Formula  Case  Theory  Remark  Quadrupole coupling C_Q of ⁶⁷Zn [MHz]
amorphous InGaZnO4 (cooled at 270 K/ps)  Zn atom (bonded to 3 O; to 4 O without the defect; 3.73 Å from the defect) at an O vacancy (charge +2; the missing O was bonded to 1 In, 1 Ga and 1 Zn; nearest metals Zn at 2.1 Å, In at 2.5 Å, Ga at 3.0 Å, Ga at 3.1 Å and Ga at 3.5 Å)  LAK on r2SCAN geometries  such values missed their lab check; a learned potential made the glass  43.3